Simulation summary

InAl4P4As in Imm2 was studied in PBEsol, where its formation energy equals -0.5 eV/atom.